- amorphous InGaZnO4 (cooled at 270 K/ps), In atom (bonded to 4 O; to 5 O without the defect; 3.67 Å from the defect) at an O vacancy (charge +2; the missing O was bonded to 1 In and 2 Ga; nearest metals Ga at 1.6 Å, Ga at 2.1 Å, In at 2.3 Å, In at 3.3 Å and Zn at 3.6 Å): LAK on r2SCAN geometries (remark: such values missed their lab check, which had only other elements; a learned potential made the glass; includes a lasting rearrangement of the glass) quadrupole coupling C_Q of ¹¹⁵In 230 MHz